[PBEsol ΔSCF on r2SCAN+rVV10 geometries] clean TiN(100), C atom (bonded to 2 H, C and I) of intact adsorbed EtI, coverage 0.86 per nm² (remark: its lab check passed, but had no case like this): core-level C 1s binding energy (from the Fermi level, calibrated to one measured line) = 285.20 eV
[PBEsol ΔSCF on r2SCAN+rVV10 geometries] Mo(110) with half a monolayer of O adsorbed at three-fold hollows in a (2×1) pattern, C atom (bonded to 3 H and S) of intact adsorbed MeSH, coverage 0.89 per nm² (remark: its lab check passed, but had no case like this; at best metastable, as a reacted form is lower): core-level C 1s binding energy (from the Fermi level, calibrated to one measured line) = 285.15 eV
[r2SCAN ΔSCF on r2SCAN+rVV10 geometries] α-cristobalite SiO₂ (101) with silanol number αOH = 4.9 nm⁻² (single silanols), C atom (in C4H9AlO; bonded to 2 H and Al) of the adsorbed product of the step O-AlMe(OiPr)* + H → O-Al(OiPr)(CH2)* + H2 (earlier: AlMe2(OiPr) monomer binds at O-H and loses Me as CH4), coverage 0.61 per nm² (remark: its lab check passed, but had no case like this; the product may have lower forms; about the mean of a spin-split line): core-level C 1s binding energy (from the vacuum level of the adsorbate-free surface, calibrated to one measured line) = 289.98 eV
[PBEsol ΔSCF on r2SCAN+rVV10 geometries] bare RuAl(110), C atom (in C10H9Ru; bonded to H, 2 C and Ru, and to Ru of the surface) of reacted RuCp2 (split into C10H9Ru (on Al and Ru) and H (on Ru)), coverage 1.00 per nm² (remark: its lab check passed, but had no case like this; other products may be lower): core-level C 1s binding energy (from the Fermi level, calibrated to one measured line) = 284.63 eV
[PBEsol ΔSCF on r2SCAN+rVV10 geometries] bare Rh(111), C atom (in CH3Ga; bonded to 3 H and Ga) of reacted GaMe3 (split into CH3Ga (on Rh) and 2 × CH3 (on Rh)), coverage 1.01 per nm² (remark: its lab check passed, but had no case like this; other products may be lower): core-level C 1s binding energy (from the Fermi level, calibrated to one measured line) = 283.84 eV
[PBEsol ΔSCF on r2SCAN+rVV10 geometries] p(2×2)-O/Ir(111) (0.25 ML, fcc hollow), C atom (bonded to H and 2 C, and to Ir of the surface; C-C 1.42 to 1.51 Å, C-surface Ir 2.17 Å; one of 3 alike) of intact adsorbed benzene, coverage 0.98 per nm² (remark: its lab check passed, but had no case like this; a bond of the surface opens): core-level C 1s binding energy (from the Fermi level, calibrated to one measured line) = 284.01 eV
[HSE06 ΔSCF on r2SCAN+rVV10 geometries] hydroxylated monoclinic HfO2(-111), with 2.3 terminal OH and 2.3 bridging OH per nm², C atom (in C3H9Si; bonded to 3 H and Si; one of 3 alike) of reacted SiMe3Cl (split into C3H9Si (on O) and Cl (on Hf)), coverage 0.76 per nm² (remark: its lab check passed, but had no case like this; other products may be lower): core-level C 1s binding energy (from the vacuum level of the adsorbate-free surface, calibrated to one measured line) = 289.32 eV
[r2SCAN ΔSCF on r2SCAN+rVV10 geometries] Ru(0001), with a quarter layer of O in hcp hollows (2×2), C atom (bonded to 2 H and 2 C) of intact adsorbed Si(nPr)Cl3, coverage 0.99 per nm² (remark: its lab check passed, but had no case like this; at best metastable, as a reacted form is lower): core-level C 1s binding energy (from the Fermi level, calibrated to one measured line) = 284.93 eV
[PBEsol ΔSCF on r2SCAN+rVV10 geometries] clean amorphous Al₂O₃ surface, C atom (in C2H6Al; bonded to 3 H and Al) of reacted AlMe3 (split into C2H6Al (on Al and O) and CH3 (on Al)), coverage 0.90 per nm² (remark: its lab check passed, but had no case like this; one small patch, and a learned potential made the glass; other products may be lower): core-level C 1s binding energy (from the vacuum level of the adsorbate-free surface, calibrated to one measured line) = 289.83 eV
[r2SCAN ΔSCF on r2SCAN+rVV10 geometries] clean (100) surface of silicon with p(2×2) ordering of buckled dimers, C atom (in C3H9Si; bonded to 3 H and Si; one of 3 alike) of reacted SiMe3(OH) (split into C3H9Si (on Si) and OH (on Si)), coverage 0.85 per nm² (remark: its lab check passed, but had no case like this; other products may be lower): core-level C 1s binding energy (from the vacuum level of the adsorbate-free surface, calibrated to one measured line) = 289.04 eV